Computed values

| Compound | Method | Remark | log₁₀ of the upper-bound high-pressure-limit rate coefficient in s⁻¹ at 200 °C | log₁₀ of the upper-bound high-pressure-limit rate coefficient in s⁻¹ at 300 °C | log₁₀ of the upper-bound high-pressure-limit rate coefficient in s⁻¹ at 400 °C |
|---|---|---|---|---|---|
| gas-phase reaction TiI → Ti + I | a collision-limit estimate on ωB97M-V//PBE0-D3(BJ) | not checked against measurements; a ground state's spin is unsure | -15.7 | -10.4 | -6.7 |
| the gas-phase reaction AlH2Cl → AlHCl + H | a collision-limit estimate on ωB97M-V//PBE0-D3(BJ) | not checked against measurements | -22.4 | -15.6 | -10.7 |
| gas-phase reaction [ZnMe(SMe)]2 → 2 ZnMe(SMe) | a collision-limit estimate on PBE0-D3(BJ) | not checked against measurements | 7.1 | 9.2 | 10.7 |
| gas-phase reaction Ti(NEt2)(OMe)3 → Ti(OMe)3 + NEt2 | a collision-limit estimate on CCSD(T)//PBE0-D3(BJ) | not checked against measurements | -12.1 | -6.3 | -2.2 |
| gas-phase reaction As(OtBu)3 → As(OtBu)2 + OtBu | a collision-limit estimate on CCSD(T)//PBE0-D3(BJ) | not checked against measurements | -15.8 | -9.4 | -4.9 |
| gas-phase reaction PbMe4 → PbMe3 + Me | a collision-limit estimate on r2SCAN-D4//PBE0-D3(BJ) | not checked against measurements | -4.2 | -0.2 | 2.6 |
| the gas-phase reaction Co(CO)2(NO)(NMe3) → Co(CO)2(NO) + NMe3 | a collision-limit estimate on PBE0-D3(BJ) | not checked against measurements | 7.5 | 9.5 | 10.9 |
| gas-phase reaction AuCl(NH3) → AuCl + NH3 | a collision-limit estimate on ωB97M(2)//PBE0-D3(BJ) | not checked against measurements | -4.0 | -0.3 | 2.3 |